- BaPb2Zr2TiO9 in P3m1: PBE (remark: doubtful: the cell and its end members may not have kept one structure) alloy formation enthalpy from the P3m1 parent compounds Pb3Zr2TiO9 and Ba3Zr2TiO9 9.033 meV atom⁻¹